Simulation summary

## AlCuMg in No. 63
LDA results
remark: doubtful: it includes the strain energy of another functional's geometry
formation enthalpy: -0.15 eV/atom

## GaAlCaSe4 in No. 40
rev-vdW-DF2 results
remark: doubtful: it includes the strain energy of another functional's geometry
formation enthalpy: -1.11 eV/atom